With a constant relaxation time in r2SCAN with spin-orbit coupling, we obtain for K2CuSb in Cmcm, orthorhombic (temperature: 300, doping: 18) a Seebeck coefficient at 300 K and an electron concentration of 10¹⁸ cm⁻³ in the constant relaxation time approximation of -410 μV/K and a Seebeck coefficient at 300 K and a hole concentration of 10¹⁸ cm⁻³ in the constant relaxation time approximation of 575 μV/K.